CaSn2O4 (space group Imma) by r2SCAN -> density 5.27 g/cm³, decomposition energy (negative if stable) 119 meV/atom, atomization energy per atom 4.92 eV/atom